* ZrInSb (space group P4/nmm): r²SCAN+rVV10 electric field gradient (EFG) Vzz at zirconium nuclei 2.06 ×10²¹ V/m², ηQ(Zr) 0.00, size of the Zr NMR quadrupolar coupling CQ 8.75 MHz, highest-frequency Zr NQR line 2.63 MHz, electric field gradient (EFG) Vzz at indium nuclei -7.57 ×10²¹ V/m², ηQ(In) 0.00
* Sr8RhAgAu2 (space group P2/m): r²SCAN electric field gradient (EFG) Vzz at silver nuclei 1.67 ×10²¹ V/m², ηQ(Ag) 0.63
* BaIrH5 (space group Pna21): r²SCAN electric field gradient (EFG) Vzz at barium nuclei 5.85 ×10²¹ V/m², ηQ(Ba) 0.62, size of the Ba NMR quadrupolar coupling CQ 33.4 MHz, highest-frequency Ba NQR line 17.7 MHz
* AgCuHgSnS4 (space group I-4): r²SCAN electric field gradient (EFG) Vzz at silver nuclei 1.46 ×10²¹ V/m², ηQ(Ag) 0.00, electric field gradient (EFG) Vzz at copper nuclei -1.82 ×10²¹ V/m², ηQ(Cu) 0.00, size of the Cu NMR quadrupolar coupling CQ 9.69 MHz, highest-frequency Cu NQR line 4.85 MHz
* LiNO2·H2O (space group P21/c): r²SCAN+rVV10 electric field gradient (EFG) Vzz at lithium nuclei 0.077 ×10²¹ V/m², ηQ(Li) 0.18, size of the Li NMR quadrupolar coupling CQ 0.075 MHz, highest-frequency Li NQR line 0.037 MHz, electric field gradient (EFG) Vzz at nitrogen nuclei -11.4 ×10²¹ V/m², ηQ(N) 0.31
* CaYSi4 (space group Immm): r²SCAN electric field gradient (EFG) Vzz at calcium nuclei 0.87 ×10²¹ V/m², ηQ(Ca) 0.59, size of the Ca NMR quadrupolar coupling CQ 0.862 MHz, highest-frequency Ca NQR line 0.178 MHz, electric field gradient (EFG) Vzz at yttrium nuclei 3.26 ×10²¹ V/m², ηQ(Y) 0.71
* RbYZnS3 (space group Cmcm): r²SCAN+rVV10 electric field gradient (EFG) Vzz at rubidium nuclei 1.94 ×10²¹ V/m², ηQ(Rb) 0.40, size of the Rb NMR quadrupolar coupling CQ 6.27 MHz, highest-frequency Rb NQR line 3.22 MHz, electric field gradient (EFG) Vzz at yttrium nuclei 3.99 ×10²¹ V/m², ηQ(Y) 0.37
* CaCo2P2 (space group P-3m1): r²SCAN electric field gradient (EFG) Vzz at calcium nuclei -0.96 ×10²¹ V/m², ηQ(Ca) 0.00, size of the Ca NMR quadrupolar coupling CQ 0.950 MHz, highest-frequency Ca NQR line 0.204 MHz, electric field gradient (EFG) Vzz at cobalt nuclei 2.21 ×10²¹ V/m², ηQ(Co) 0.00
* Li2SrHfF8 (space group I-4): r²SCAN electric field gradient (EFG) Vzz at strontium nuclei -3.34 ×10²¹ V/m², ηQ(Sr) 0.00, size of the Sr NMR quadrupolar coupling CQ 24.7 MHz, highest-frequency Sr NQR line 4.11 MHz, electric field gradient (EFG) Vzz at hafnium nuclei -1.83 ×10²¹ V/m², ηQ(Hf) 0.00
* SrRh2Zn2B (space group P4/mmm): r²SCAN electric field gradient (EFG) Vzz at strontium nuclei -5.99 ×10²¹ V/m², ηQ(Sr) 0.00, size of the Sr NMR quadrupolar coupling CQ 44.2 MHz, highest-frequency Sr NQR line 7.37 MHz, electric field gradient (EFG) Vzz at rhodium nuclei -4.13 ×10²¹ V/m², ηQ(Rh) 0.66
* Ba2SnTe5 (space group Pnma): r²SCAN+rVV10 electric field gradient (EFG) Vzz at barium nuclei -1.12 ×10²¹ V/m², ηQ(Ba) 0.79, size of the Ba NMR quadrupolar coupling CQ 6.38 MHz, highest-frequency Ba NQR line 3.51 MHz, electric field gradient (EFG) Vzz at tin nuclei -11.7 ×10²¹ V/m², ηQ(Sn) 0.18
* Rb3NbF8 (space group P63mc): r²SCAN electric field gradient (EFG) Vzz at rubidium nuclei -3.34 ×10²¹ V/m², ηQ(Rb) 0.04, size of the Rb NMR quadrupolar coupling CQ 10.8 MHz, highest-frequency Rb NQR line 5.39 MHz, electric field gradient (EFG) Vzz at niobium nuclei -4.90 ×10²¹ V/m², ηQ(Nb) 0.00
* lead zirconate titanate 50/50 (Pb2ZrTiO6) (space group P4mm): r²SCAN electric field gradient (EFG) Vzz at lead nuclei -5.71 ×10²¹ V/m², ηQ(Pb) 0.59, electric field gradient (EFG) Vzz at zirconium nuclei 1.38 ×10²¹ V/m², ηQ(Zr) 0.00, size of the Zr NMR quadrupolar coupling CQ 5.85 MHz, highest-frequency Zr NQR line 1.76 MHz
* Y2MnO2Se2 (space group C2/m): r²SCAN electric field gradient (EFG) Vzz at oxygen nuclei 2.05 ×10²¹ V/m², ηQ(O) 0.10, size of the O NMR quadrupolar coupling CQ 1.27 MHz, highest-frequency O NQR line 0.379 MHz, electric field gradient (EFG) Vzz at selenium nuclei -2.49 ×10²¹ V/m², ηQ(Se) 0.14
* MnH2S2 (space group C2/m): r²SCAN+rVV10 electric field gradient (EFG) Vzz at manganese nuclei -0.56 ×10²¹ V/m², ηQ(Mn) 0.91, size of the Mn NMR quadrupolar coupling CQ 4.45 MHz, highest-frequency Mn NQR line 1.19 MHz, electric field gradient (EFG) Vzz at hydrogen nuclei 3.23 ×10²¹ V/m², ηQ(H) 0.00
* Mg4AgAl (space group I422): r²SCAN electric field gradient (EFG) Vzz at magnesium nuclei 0.99 ×10²¹ V/m², ηQ(Mg) 0.58, size of the Mg NMR quadrupolar coupling CQ 4.75 MHz, highest-frequency Mg NQR line 1.35 MHz, electric field gradient (EFG) Vzz at silver nuclei -3.40 ×10²¹ V/m², ηQ(Ag) 0.00